## TaPt12Al3 in P4/mmm, V_Al^{×} center (site 2 of 2), supercell size: 32 atoms
TM results
density of states within about 0.4 eV of the Fermi level: 0.559 states/eV per atom

## La8Bi2Sb3AsTe2 in P-1
DFT (r2SCAN) results
density of states within about 0.4 eV of the Fermi level: 0.337 states/eV per atom
energy of mixing from La4BiAs2Te and La4BiSb2Te in the P-1 structure: -1.494 meV/atom

## Rh4NiSi2 in R-3m
DFT-LDA results
density of states within about 0.4 eV of the Fermi level: 0.855 states/eV per atom

## HfTa5W6 in C2/m, V_Ta^{×} center (site 2 of 3), supercell size: 24 atoms
MS-PBEl results
density of states within about 0.4 eV of the Fermi level: 0.922 states/eV per atom